Calculated properties

crystal  system  theory  remark  result
elementary step Al(CH3)2ClI* → Al(CH3)2Cl* + I* on the Al-terminated (110) surface of γ-TiAl  -  harmonic transition-state theory on RPBE//rev-vdW-DF2  -  log10(k_f/s⁻¹) at 200 °C 4.8; log10(k_f/s⁻¹) at 300 °C 6.2; log10(k_f/s⁻¹) at 400 °C 7.2; 300 °C reverse rate constant per site at unit coverages, log10(k/s⁻¹) 6.8
the reaction 3 Ir(CH2CHCH2)(CO)3(g) + SiHCl3(g) + 5/2 H2(g) → Ir3Si(s) + 3 CH3CHCH2(g) + 9 CO(g) + 3 HCl(g)  -  ωB97M-V with measured sublimation enthalpies and rev-vdW-DF2's formation energy of the solid  this method missed its lab check  change in enthalpy on reaction, ΔH, at 298 K 2.36 eV
low-density amorphous InGaZnO4 (4.75 g/cm³)  9 O atoms (those within 4 Å of the defect) at interstitial H (charge -1; as H on metal; nearest metals Zn at 1.6 Å, In at 2.5 Å, Zn at 2.7 Å, Zn at 3.0 Å and In at 3.1 Å)  r²SCAN  not checked against measurements; a learned potential made the glass; usually not the lowest form at this charge; includes a lasting rearrangement of the glass; without the cell's charged background, about 0.2 eV higher per unit of positive charge  initial-state contribution to the mean oxygen 1s binding-energy shift from the same atoms in the absence of the defect -0.10 eV
N on O's site in amorphous Ga-Zn oxide (Ga:Zn = 5:1)  at an O site originally bonded to Ga at 1.83 Å, Ga at 1.86 Å, Ga at 1.93 Å  HISS  a learned potential made the glass; not checked against measurements, and a related check on crystals missed; a single hole may be bound too weakly; one site in one model; includes a lasting rearrangement of the glass  acceptor level (0/-1) below E_c 1.60 eV; acceptor level (0/-1) above E_v 2.74 eV